r2SCANh predicts that cubic Ba$_{2}$InTaO$_{6}$ [Fm$\bar{3}$m, cubic] has a mean atomic volume of 14.2 Å3/atom.

DFT-r2SCAN predicts that NaAgOs2O6 [P2/c] has a mean atomic volume of 11.1 Å3/atom.

DFT-r2SCAN predicts that triclinic AgAuF$_{5}$ [P$\bar{1}$, triclinic] has a ρ of 6.20 g/cc, an energy above the convex hull of competing phases of -1 meV per atom and a cohesive energy of 2.79 eV/atom.

r2SCAN+U gives Sr2FeRuO6 [Fm-3m] a formation energy per atom of -2.28 eV/atom.

DFT-HSE06 predicts that rhombohedral AgSiBO$_{4}$ [R$\bar{3}$m, rhombohedral] has a calculated band gap of 3.97 eV.

r2SCAN+U gives monoclinic Cs$_{2}$RbMnO$_{4}$ [P2$_{1}$/m, monoclinic] a formation energy per atom of -1.79 eV/atom.

G0W0@HSE06 predicts that rhombohedral K$_{3}$Ag$_{3}$Bi$_{2}$ [R$\bar{3}$m, rhombohedral] (start: HSE06) has a minimum direct G0W0 band gap (HSE06 starting point) of 1.71 eV and a G0W0 offset of the lowest direct gap above the band gap (HSE06 starting point) of 0.00 eV.

DFT-PBE predicts that cubic Pt$_{3}$Bi [Pm$\bar{3}$m, cubic] has a ρ of 18.10 g/cc, an energy above the convex hull of competing phases of 165 meV per atom, a cohesive energy of 4.76 eV/atom and an electronic density of states at the Fermi level N(E$_{F}$) of 0.85 per eV per atom.

r2SCAN+U gives monoclinic Li$_{3}$Ni$_{2}$SbO$_{6}$ [C2/m, monoclinic] a formation energy per atom of -1.84 eV/atom.

DFT-r2SCAN gives Mg3Ni2O6 [C2] a mean atomic volume of 9.6 Å3/atom.

rev-vdW-DF2 gives hexagonal NaHF$_{2}$ [P6$_{3}$/mmc, hexagonal] a net spin moment of 0.00 Bohr magnetons per atom.

r2SCAN+rVV10 predicts that triclinic Lu$_{2}$Bi$_{2}$Hf$_{3}$S$_{12}$ [P1, triclinic] has a ρ of 6.06 g/cc, an energy above the convex hull of competing phases of 52 meV per atom and a cohesive energy of 5.29 eV/atom.

DFT-PBE predicts that tetragonal CsK$_{4}$FeO$_{4}$ [I$\bar{4}$, tetragonal] has a net spin moment of 0.00 Bohr magnetons per atom.

r2SCAN+U gives Sr3NiRhO6 [R-3c] a ρ of 5.90 g/cc, an energy above the convex hull of competing phases of 4 meV per atom and an electronic density of states at the Fermi level N(E$_{F}$) of 0.39 per eV per atom.

DFT-r2SCAN gives orthorhombic ZrIrPtCu [Pmmm, orthorhombic] a net spin moment of 0.00 Bohr magnetons per atom.

DFT-HSE06 predicts that monoclinic Lu$_{2}$MgPtO$_{6}$ [P2$_{1}$/c, monoclinic] has a calculated band gap of 4.03 eV.

DFT-r2SCAN predicts that Li5Cu(CN)6 [P31m] has a net spin moment of 0.00 Bohr magnetons per atom.

DFT-r2SCAN gives orthorhombic Ca$_{2}$AgBiS$_{4}$ [Fmmm, orthorhombic] a net spin moment of 0.00 Bohr magnetons per atom.

DFT-r2SCAN predicts that cubic V$_{3}$PtC [Pm$\bar{3}$m, cubic] has a formation energy per atom of -0.54 eV/atom.

DFT-HSE06 gives monoclinic YNbN$_{2}$I$_{2}$ [C2/m, monoclinic] a calculated direct band gap of 2.72 eV.

HSE06 with spin-orbit coupling gives Cs2NaAcI6 [R-3] a difference between the direct and fundamental band gaps (HSE06+SOC) of 0.00 eV and a SOC-induced band gap narrowing (HSE06) of 0.30 eV.

r2SCAN+rVV10 gives Mn3Cr2Se6 [P-3m1] a ρ of 5.57 g/cc and a cohesive energy of 3.93 eV/atom.

r2SCAN+rVV10 gives tetragonal Cs$_{2}$AgBiF$_{6}$ [I4/m, tetragonal] a formation energy per atom of -2.52 eV/atom.

DFT-r2SCAN gives GePO2F5 [I212121] a net spin moment of 0.00 Bohr magnetons per atom.